Computed values

1. ZnF<sub>2</sub> bulk in P42/mnm, etch reaction ZnF2(s) + 2 Hacac(g) → Zn(acac)2(g) + 2 HF(g): rev-vdW-DF2//r2SCAN+rVV10 (remark: only r2SCAN+rVV10 has a lab check's verdict) overall reaction energy per atom removed 1.38 eV
2. an adlayer of SiH3 on Mo(111), 1.2 nm² cell: rev-vdW-DF2 eΦ at an adsorbate coverage of 0.8 per nm² 4.34 eV, layer-averaged Bader charge of the adsorbates at a surface density of 0.8 nm⁻² -0.67 e, eΦ at an adsorbate coverage of 5.0 per nm² 4.21 eV, layer-averaged Bader charge of the adsorbates at a surface density of 5.0 nm⁻² -0.60 e, eΦ at an adsorbate coverage of 5.8 per nm² 4.07 eV, layer-averaged Bader charge of the adsorbates at a surface density of 5.8 nm⁻² -0.59 e
3. Ta(NH3)F4 adsorbed on N-terminated ε-TaN(10-11): optB88-vdW//rev-vdW-DF2 (remark: the same calculation in rev-vdW-DF2 missed its lab check) formation energy w.r.t. Ta(s) + HF(g) + NH<sub>3</sub>(g) + H<sub>2</sub>(g) -8.94 eV
4. gas-phase reaction Ni(CH2CHCH2)2 → Ni + CH2CHCH2CH2CHCH2: optB88-vdW//PBE0-D3(BJ) (remark: the same calculation in ωB97M-V missed its lab check on main-group barriers; the saddle lies below the separated products; the products need a change of spin) activation enthalpy at 298 K (one step) 120.8 kJ/mol